Calculated properties

Within r2SCAN ΔSCF on r2SCAN+rVV10 geometries, a surface Ru atom (bonded to 9 Ru, and to Cl of the adsorbate; 1.2 Å below the adsorbate-free surface's top heavy atom) beside reacted Cl2 (split into 2 × Cl (on Ru)) on 0.25 ML O(hcp)/Ru(0001)-(2×2) (coverage 0.99 per nm²) (remark: other products may be lower) is found to have a core-level Ru 3d5/2 binding energy (from the Fermi level, calibrated to one measured line) of 279.54 eV, a core-level Ru 3d5/2 binding-energy shift (relative to the substrate's own line) of -0.45 eV, an initial-state part of the Ru 3d5/2 shift (relative to the substrate's own line) of -0.37 eV and a final-state (screening) part of the Ru 3d5/2 shift (relative to the substrate's own line) of -0.08 eV.